Calculated properties

Q: What does r2SCAN meta-GGA give for a 2D form of InBr (indium bromide)?
A: The theoretical smallest direct gap is 2.931 eV.